Compound, Symmetry, Theory, Vertex-corrected QSGW band gap [eV], Lowest direct QP bandgap (QSGW incl. vertex correction) [eV], experiment
kesterite Ag2ZnGeS4, I-4, QSGW with the vertex, 2.51, 2.51, "Ag2ZnGeS4 (phase not stated): band gap 2.5 eV (powder); Ag2ZnGeS4 (tetragonal, I-42m): band gap 2.5 eV"